First-principles data

compound	case	method	minimum internuclear distance r_min(C–Cl) [Å]	minimum internuclear distance r_min(C–F) [Å]	C–C separation [Å]
gaseous CF2ClCF2Cl⁻	doublet, much stretched, anion of: 1,2-dichlorotetrafluoroethane	ωB97X-D3(BJ)	1.849	1.337	1.496